First-principles data

Ta(110) on an AlF3(11−20) substrate; r²SCAN+rVV10 (remark: this method failed a lab check: a work of adhesion's change between two substrates); separation work 0.740 J/m²; interfacial work of adhesion (bounded above by 2γ of the metal) 0.742 J/m²; equilibrium contact angle 138 degrees